Calculated properties

With r2SCAN meta-GGA, we obtain for Os2Al3Ga [C2] a hole mass (harmonic mean over directions) of 0.186 m_e, a shear modulus (Hill average) of 123.9 GPa, a Young's modulus (Hill average) of 310.2 GPa, a Poisson's ratio (Hill average) of 0.252 and a longitudinal speed of sound in a polycrystal of 5.939 km/s.
Calculations on F9 Ga1 Sc2 [P-3m1, no. 164] (-1.2% uniaxial strain along [0001]) with DFT-LDA (remark: doubtful) yield a hole mass (harmonic mean over directions) of 3.013 m_e.
Calculations on Ge2 I6 Sr1 [C2/m, no. 12] with DFT-LDA (remark: doubtful) yield a hole mass (harmonic mean over directions) of 0.920 m_e.
With r2SCAN meta-GGA, we obtain for orthorhombic-I zirconium(IV) oxide a hole mass (harmonic mean over directions) of 1.945 m_e.
With GGA-PBEsol, we obtain for Al2 O6 Pb1 Zr1 [R32, no. 155] a hole mass (harmonic mean over directions) of 1.234 m_e.
With rVV10, we obtain for C22H14N2 [P21/c, no. 14] (at 2 GPa) a hole mass (harmonic mean over directions) of 1.837 m_e.
With optPBE-vdW, we obtain for C6H9GaF3NO [P21/c, no. 14] a hole mass (harmonic mean over directions) of 4.226 m_e.
Calculations on As4 Be1 Mg1 Si2 [I-4, no. 82] (-2% biaxial strain in the (001) plane) with GGA-PBEsol yield a hole mass (harmonic mean over directions) of 0.241 m_e, an energy relative to the unstrained cell of 5.791 meV/atom and a mean in-plane stress, positive in tension of -2.227 GPa.
Calculations on C3H6N10O3 [P1, no. 1] (at 8 GPa) with r2SCAN+rVV10 yield a hole mass (harmonic mean over directions) of 1.754 m_e.
In the lab, unstrained SnSe (orthorhombic, distorted NaCl, Pnma) shows a hole mass of 0.15 m_e. With rev-vdW-DF2, we obtain for orthorhombic stannous selenide [Pnma, no. 62] (+4.5% shear strain between [100] and [001]) a hole mass (harmonic mean over directions) of 0.257 m_e, an energy relative to the unstrained cell of 2.432 meV/atom and a shear stress of 0.625 GPa.
With GGA-PBEsol, we obtain for O1 Te4 Zn5 [I-4, no. 82] a hole mass (harmonic mean over directions) of 0.807 m_e and a median energy of the optical transitions of 3.997 eV.
With MS2, we obtain for HfSnO4 [P-4m2] (at 9 GPa) a hole mass (harmonic mean over directions) of 1.370 m_e.
With r2SCAN meta-GGA, we obtain for Cs2UO2Cl4 [C2/m] (+2.25% biaxial strain in the (001) plane, other dimensions held) (remark: doubtful) a hole mass (harmonic mean over directions) of 5.958 m_e.
With r2SCAN meta-GGA, we obtain for Ca3Ga3Si2TaO14 [P321] (remark: doubtful) a hole mass (harmonic mean over directions) of 3.618 m_e.
With DFT-LDA, we obtain for C6H18B3Cl6N3Pb3 [R3c, no. 161] (remark: doubtful) a hole mass (harmonic mean over directions) of 1.639 m_e.
With MS1, we obtain for Cl1 Se1 Y1 [Pmmn, no. 59] (remark: doubtful) a hole mass (harmonic mean over directions) of 0.744 m_e.